Simulation summary

At the HSE06 with spin-orbit coupling where it matters, averaged at 300 K level, CaIn$_{2}$N$_{2}$ (P6$_{3}$/mmc) (carriers: both) shows a HSE06 mean hole effective mass m$_{h}$* of 0.46 m_e.
According to a calculation of masses (PBEsol's bands fitted to HSE06's, with spin-orbit coupling), WO$_{2}$ (P6$_{3}$/mmc) has a HSE06 mean hole effective mass m$_{h}$* of 0.46 m_e, a valence band complexity factor N$_{v}$*K* from HSE06 of 1.3, a density of states effective mass of holes calculated with the HSE06 hybrid functional of 0.54 m_e, a smallest eigenvalue of the HSE06 hole effective mass tensor of 0.34 m_e, a largest eigenvalue of the HSE06 hole effective mass tensor of 1.57 m_e and a minimum vertical separation between the two highest valence bands near the VBM (HSE06) of 0.40 eV.
According to a calculation of masses (PBEsol's bands fitted to HSE06's, with spin-orbit coupling), CuAlAsI (Pmm2) (carriers: holes) has a HSE06 mean hole effective mass m$_{h}$* of 0.57 m_e, a smallest eigenvalue of the HSE06 hole effective mass tensor of 0.22 m_e, a largest eigenvalue of the HSE06 hole effective mass tensor of 10.93 m_e, a density of states effective mass of holes calculated with the HSE06 hybrid functional of 1.27 m_e, an assured m*$_{DOS}$,h (HSE06) of 1.25 m_e and a valence band complexity factor N$_{v}$*K* from HSE06 of 3.3.
At the a calculation of masses (PBEsol's bands fitted to HSE06's, with spin-orbit coupling) level, Ni2In-type BaH$_{2}$ shows a HSE06 mean hole effective mass m$_{h}$* of 0.34 m_e, a valence band complexity factor N$_{v}$*K* from HSE06 of 1.2, a density of states effective mass of holes calculated with the HSE06 hybrid functional of 0.38 m_e, a smallest eigenvalue of the HSE06 hole effective mass tensor of 0.20 m_e, a largest eigenvalue of the HSE06 hole effective mass tensor of 0.55 m_e and a minimum vertical separation between the two highest valence bands near the VBM (HSE06) of 1.64 eV.
At the a calculation of masses (PBEsol's bands fitted to HSE06's, with spin-orbit coupling) level, LiZnSb (F-43m) (carriers: holes) shows a HSE06 mean hole effective mass m$_{h}$* of 0.25 m_e, a smallest eigenvalue of the HSE06 hole effective mass tensor of 0.25 m_e, a largest eigenvalue of the HSE06 hole effective mass tensor of 0.25 m_e, a density of states effective mass of holes calculated with the HSE06 hybrid functional of 0.40 m_e, an assured m*$_{DOS}$,h (HSE06) of 0.40 m_e and a valence band complexity factor N$_{v}$*K* from HSE06 of 2.
At the HSE06 with spin-orbit coupling where it matters, averaged at 300 K level, WMoS4 (P-6m2) shows a HSE06 mean hole effective mass m$_{h}$* of 0.82 m_e.
According to a calculation of masses (PBEsol's bands fitted to HSE06's, with spin-orbit coupling), BaMg$_{2}$Sb$_{2}$ (I4/mmm) (carriers: holes) has a HSE06 mean hole effective mass m$_{h}$* of 0.51 m_e, a smallest eigenvalue of the HSE06 hole effective mass tensor of 0.20 m_e, a largest eigenvalue of the HSE06 hole effective mass tensor of 2.18 m_e, a density of states effective mass of holes calculated with the HSE06 hybrid functional of 1.05 m_e, an assured m*$_{DOS}$,h (HSE06) of 1.05 m_e and a valence band complexity factor N$_{v}$*K* from HSE06 of 3.
At the HSE06 with spin-orbit coupling where it matters, averaged at 300 K level, Ba$_{2}$ZnN$_{2}$ (I4/mmm) shows a HSE06 mean hole effective mass m$_{h}$* of 0.83 m_e.
At the a calculation of masses (PBEsol's bands fitted to HSE06's, with spin-orbit coupling) level, Li$_{2}$BaP$_{2}$ (I4/mmm) shows a HSE06 mean hole effective mass m$_{h}$* of 0.55 m_e, a valence band complexity factor N$_{v}$*K* from HSE06 of 6.1, a density of states effective mass of holes calculated with the HSE06 hybrid functional of 1.86 m_e, a smallest eigenvalue of the HSE06 hole effective mass tensor of 0.34 m_e, a largest eigenvalue of the HSE06 hole effective mass tensor of 0.82 m_e and a minimum vertical separation between the two highest valence bands near the VBM (HSE06) of 0.03 eV.
At the a calculation of masses (PBEsol's bands fitted to HSE06's, with spin-orbit coupling) level, BaSr$_{2}$Sb$_{2}$ (P-3m1) shows a HSE06 mean hole effective mass m$_{h}$* of 0.72 m_e, a valence band complexity factor N$_{v}$*K* from HSE06 of 1.7, a density of states effective mass of holes calculated with the HSE06 hybrid functional of 1.02 m_e, a smallest eigenvalue of the HSE06 hole effective mass tensor of 0.31 m_e, a largest eigenvalue of the HSE06 hole effective mass tensor of 2.09 m_e and a minimum vertical separation between the two highest valence bands near the VBM (HSE06) of 0.35 eV.